Computed values

At the r2SCAN+rVV10 and r2SCAN level, CuInGa4Se8 [No. 111] shows a polaron mass for holes of 1.5 m₀.
According to r²SCAN, CsCaP3O9 [No. 62] (300 K) has a lattice component of thermal conductivity (κl) of 0.82 W m⁻¹ K⁻¹, a kL (no isotope scattering) of 0.82 W m⁻¹ K⁻¹, a κph with boundary scattering for 100 nm grains of 0.75 W m⁻¹ K⁻¹, a lattice thermal diffusivity (D_lat) of 0.52 mm²/s and a Cv-weighted anharmonic phonon linewidth as % of frequency of 3.2.